DFT results

Q: What does r2SCAN+rVV10 give for monoclinic Ag2ZnSnTeSe3 (No. 8)?
A: The shear modulus is 14 GPa and the Young's modulus is 39 GPa.

Q: What does DFT (r2SCAN) give for tetragonal Mg4HgS5 (No. 82)?
A: The shear modulus is 20 GPa and the Young's modulus is 53 GPa.

Q: What does DFT (r2SCAN) give for monoclinic Cs2Zr3Te6 (No. 12)?
A: The shear modulus is 16 GPa and the Young's modulus is 41 GPa.

Task: estimate the DFT (r2SCAN) result for La3IrCu5 (P-6m2).
Answer: shear modulus 14 GPa and Young's modulus 41 GPa

Q: What does DFT (r2SCAN) give for monoclinic Cu2ZnSiSeS3 (No. 7)?
A: The shear modulus is 37 GPa and the Young's modulus is 96 GPa.

Q: What does DFT (r2SCAN) give for tetragonal V2SiO5 (No. 141)?
A: The shear modulus is 72 GPa and the Young's modulus is 194 GPa.

Task: estimate the r2SCAN+rVV10 result for Mg3HgTe4 (I-42m).
Answer: shear modulus 13 GPa and Young's modulus 35 GPa

Q: What does r2SCAN+rVV10 give for hexagonal LuPt2B (No. 180)?
A: The shear modulus is 58 GPa and the Young's modulus is 159 GPa.

Q: What does DFT (r2SCAN) give for hexagonal CrGe2 (No. 180)?
A: The shear modulus is 58 GPa and the Young's modulus is 135 GPa.

Task: estimate the DFT-PBEsol result for cubic Li2IrAl (No. 216).
Answer: shear modulus 46 GPa and Young's modulus 121 GPa

Task: estimate the DFT (r2SCAN) result for triclinic Bi4O7 (No. 2).
Answer: shear modulus 41 GPa and Young's modulus 105 GPa

Q: What does DFT (r2SCAN) give for hexagonal TlY3N2 (No. 194)?
A: The shear modulus is 69 GPa and the Young's modulus is 170 GPa.

Q: What does DFT (r2SCAN) give for CoTiO3 (R32)?
A: The shear modulus is 44 GPa and the Young's modulus is 124 GPa.

Task: estimate the DFT (r2SCAN) result for rhombohedral Sr5Al9 (No. 166).
Answer: shear modulus 35 GPa and Young's modulus 84 GPa

Task: estimate the r2SCAN+U result for ilmenite CoMnO3.
Answer: shear modulus 86 GPa and Young's modulus 226 GPa

Q: What does DFT (r2SCAN) give for orthorhombic Y2Pd3Ga4 (No. 60)?
A: The shear modulus is 34 GPa and the Young's modulus is 92 GPa.